Simulation summary

KBaPbNbO6 (F-43m, no. 216)
functional: MACE-MPA-0 (machine-learned potential)
longitudinal acoustic velocity (polycrystalline average): 5.934 km s⁻¹
polycrystalline shear wave velocity: 3.390 km s⁻¹
Debye temperature (elastic): 455.0 K

1T-platinum ditelluride
functional: vdW-DF-cx
remark: doubtful
mean carrier speed at the Fermi energy: 5.413 10⁵ m/s

CdMnTe2 (P3m1)
functional: DFT (PBE)
remark: not the ground state; without LO-TO splitting
highest-frequency Γ mode without LO–TO splitting: 176 1/cm

RuVO4 (Cmmm)
functional: SCAN
density of electronic states g(E) within roughly 0.2 eV on either side of the Fermi level: 0.564 states/eV per atom

silver antimony sulfide (R3m, no. 160)
functional: vdW-DF
E_form: -0.25 eV per atom
experimental value: AgSbS2 (phase not stated): formation enthalpy = -103 kJ/mol, or -0.267 eV/atom (298 K, EMF)

MnCoAlSi (F-43m, no. 216)
functional: DFT (PBE)
bulk elastic modulus: 207 GPa

MgGeZn2O4 (Pm, no. 6)
functional: DFT (PBEsol)
E_form: -1.62 eV per atom

NaKNiF4 (I4mm)
functional: vdW-DF
remark: doubtful
electron effective mass: 1.60 m_0

ZnMgSeTe (P3m1, no. 156)
functional: DFT (PBE)
directionally averaged hole effective mass (harmonic mean): 0.341 m_0

WO2 (P21/c)
functional: DFT (r2SCAN)
density of electronic states g(E) within roughly 0.4 eV on either side of the Fermi level: 0.158 states/eV per atom

Al2NP (P3m1), +4.5% shear strain between [0001] and [1-100]
functional: DFT (LDA)
E(ε) − E(0): 4.423 meV per atom
tangential stress: 2.107 GPa

Ge2HfZrO6 (P4mm)
functional: DFT (r2SCAN)
E_form: -2.48 eV per atom

LuYAl2O6 (R32, no. 155)
functional: DFT (PBE)
E_form: -3.27 eV per atom

SnSi11 (Cm, no. 8)
functional: DFT (LDA)
remark: doubtful: the gap is so narrow that the bands may be inverted
electron effective mass: 0.27 m_0

L10 TiGa (P4/mmm, no. 123)
functional: DFT (LDA)
remark: without LO-TO splitting
highest-frequency Γ mode without LO–TO splitting: 281 1/cm

In3Ga2AlP6 (P3m1, no. 156), -1.2% (0001) biaxial strain
functional: DFT (PBEsol)
E(ε) − E(0): 3.395 meV per atom
avg. in-plane stress (+ = tension): -1.958 GPa